Calculated properties

crystal; space group; system; functional; largest shift of a host atom [Å]
Nb3Ta2TiC3; R3; N_i^0, supercell of 36 atoms; DFT (r2SCAN); 0.153